DFT results

amorphous Al2O3 with 7.2 OH per 100 Å² of surface, Mo(CO)6 adsorbed on a full inhibitor layer of acetic acid (bound by AcOH + OH* → C2H3O2* + H2O; 5.4 per nm²), A = 1.11 nm² per cell
functional: transition-state theory on ωB97M-V//r2SCAN+rVV10
remark: not checked against measurements; one patch of a glass that a learned potential made; the reference layer relaxed to a lower form; the slab has a lower form; with estimated vibrations
molecular desorption activation energy from the local Arrhenius slope at 250 °C: 0.52 eV
150 °C rate constant for desorption as the intact molecule, as log10(k/s⁻¹): 10.2
250 °C rate constant for desorption as the intact molecule, as log10(k/s⁻¹): 11.4
350 °C rate constant for desorption as the intact molecule, as log10(k/s⁻¹): 12.2